DFT results

- KScSe4 (P4/nbm): r2SCAN+rVV10 shifted to the HSE06 gap n_⊥c (λ = 589 nm) 3.58, index of refraction along c at a wavelength of 589 nm 2.47
- K3Al2H9 (P6_3/mmc): r2SCAN shifted to the HSE06 gap n_⊥c (λ = 589 nm) 1.69, index of refraction along c at a wavelength of 589 nm 1.73
- TbCr3(BO3)4 (R32): r2SCAN+U shifted to the HSE06 gap n_⊥c (λ = 589 nm) 1.94, index of refraction along c at a wavelength of 589 nm 1.86
- LiCeIn2Cl6 (C2/m): r2SCAN+U shifted to the HSE06 gap refractive index at 589 nm for light polarized along b 1.86, index of refraction at 8° to the a-axis for a wavelength of 589 nm 1.87, refractive index at 589 nm approximately along c* 1.88
- C6H4IN3 (P2_1/c): r2SCAN+rVV10 shifted to the HSE06 gap principal refractive index at 589 nm (axis inclined 21° to c) 1.64, refractive index at 589 nm for light polarized along b 2.21, index of refraction at 23° to the a-axis for a wavelength of 589 nm 2.26
- C17H19NO2 (P2_1): r2SCAN+rVV10 shifted to the HSE06 gap index of refraction at 27° to the a-axis for a wavelength of 589 nm 1.74, refractive index at 589 nm for light polarized along b 1.76, principal refractive index at 589 nm (axis inclined 32° to c) 1.98
- low-temperature Tl3PbBr5: r2SCAN shifted to the HSE06 gap + spin-orbit coupling index of refraction along a at a wavelength of 589 nm 2.53, refractive index at 589 nm for light polarized along b 2.55, index of refraction along c at a wavelength of 589 nm 2.57
- K3TbGe3O8(OH)2 (Pnma): r2SCAN shifted to the HSE06 gap index of refraction along a at a wavelength of 589 nm 1.67, refractive index at 589 nm for light polarized along b 1.63, index of refraction along c at a wavelength of 589 nm 1.65
- C12H16Cs2N12O16Zn (C2/m): r2SCAN+rVV10 shifted to the HSE06 gap principal refractive index at 589 nm (axis inclined 21° to c) 1.46, refractive index at 589 nm for light polarized along b 1.77, index of refraction at 35° to the a-axis for a wavelength of 589 nm 1.80
- MgIn6Cl8 (R-3): r2SCAN+rVV10 shifted to the HSE06 gap n_⊥c (λ = 589 nm) 2.35, index of refraction along c at a wavelength of 589 nm 2.49
- Rb3Sr2PaSe6 (C2/m): r2SCAN+rVV10 shifted to the HSE06 gap refractive index at 589 nm normal to the ab plane 2.20, refractive index at 589 nm for light polarized along b 2.27, index of refraction along a at a wavelength of 589 nm 2.28
- Cs3Tl3CrBr8 (C2/m): r2SCAN+U+rVV10 shifted to the HSE06 gap principal refractive index at 589 nm (axis close to the bc-plane normal) 1.78, refractive index at 589 nm for light polarized along b 1.81, principal refractive index at 589 nm (axis inclined 5° to c) 1.81
- BaNiPuO6 (P2_1/c): r2SCAN+U shifted to the HSE06 gap principal refractive index at 589 nm (axis inclined 5° to c) 2.25, principal refractive index at 589 nm (axis close to the bc-plane normal) 2.58, refractive index at 589 nm for light polarized along b 2.60
- Ca3SiP4 (Pnma): r2SCAN shifted to the HSE06 gap index of refraction along a at a wavelength of 589 nm 4.03, refractive index at 589 nm for light polarized along b 4.77, index of refraction along c at a wavelength of 589 nm 3.73
- AlCl3 (R-3): r2SCAN+rVV10 shifted to the HSE06 gap n_⊥c (λ = 589 nm) 1.82, index of refraction along c at a wavelength of 589 nm 1.78; vs experiment: AlCl3 (C2/m): refractive index 1.56 (at 589 nm); AlCl3 (hexagonal): refractive index 1.56 (at 589 nm)
- LiYI4 (C2/m): r2SCAN shifted to the HSE06 gap + spin-orbit coupling index of refraction along a at a wavelength of 589 nm 2.11, refractive index at 589 nm for light polarized along b 2.15, refractive index at 589 nm normal to the ab plane 2.20
- CH7N7O4 (Pc): r2SCAN+rVV10 shifted to the HSE06 gap index of refraction at 18° to the a-axis for a wavelength of 589 nm 1.49, refractive index at 589 nm for light polarized along b 1.84, principal refractive index at 589 nm (axis inclined 13° to c) 1.87
- Tl2HgThBr6 (R3): r2SCAN shifted to the HSE06 gap + spin-orbit coupling n_⊥c (λ = 589 nm) 2.02, index of refraction along c at a wavelength of 589 nm 2.12
- LiBeBO3 (P-1): r2SCAN shifted to the HSE06 gap principal refractive index at 589 nm (axis inclined 8° to c) 1.57, index of refraction at 27° to the a-axis for a wavelength of 589 nm 1.62, index of refraction at 43° to the b-axis for a wavelength of 589 nm 1.63
- KGdThTe6 (Amm2): r2SCAN+rVV10 shifted to the HSE06 gap index of refraction along a at a wavelength of 589 nm 3.94, refractive index at 589 nm for light polarized along b 2.98, index of refraction along c at a wavelength of 589 nm 2.90
- CuPdBr4 (C2/m): r2SCAN+rVV10 shifted to the HSE06 gap principal refractive index at 589 nm (axis inclined 14° to c) 2.19, index of refraction at 14° to the a-axis for a wavelength of 589 nm 2.87, refractive index at 589 nm for light polarized along b 3.67
- Gd3O4Cl (Cmcm): r2SCAN shifted to the HSE06 gap index of refraction along a at a wavelength of 589 nm 1.95, refractive index at 589 nm for light polarized along b 1.94, index of refraction along c at a wavelength of 589 nm 1.96
- Ba3CuNb2O9 (C2/m): r2SCAN shifted to the HSE06 gap principal refractive index at 589 nm (axis inclined 25° to c) 2.09, refractive index at 589 nm for light polarized along b 2.10, index of refraction at 28° to the a-axis for a wavelength of 589 nm 2.13
- PaOSBr (R3m): r2SCAN shifted to the HSE06 gap + spin-orbit coupling n_⊥c (λ = 589 nm) 2.96, index of refraction along c at a wavelength of 589 nm 2.62